| Formula | System | Method | Remark | ΔEB(Zn 2p) with respect to the pristine-film Zn average [eV] |
|---|---|---|---|---|
| amorphous InGaZnO₄ generated with a cooling rate of 270 K/ps | Zn atom (with a share of the trapped electrons; neighbours O at 1.96, 2.03 and 2.26 Å; nearest metal Zn at 2.76 Å; 1.49 Å from the defect) at an O vacancy (charge 0; the missing O was bonded to 2 In and 2 Zn; nearest metals Zn at 1.5 Å, Zn at 1.9 Å, In at 1.9 Å, In at 2.4 Å and Ga at 3.5 Å) | r2SCAN ΔSCF | not checked against measurements; a learned potential made the glass | 0.22 |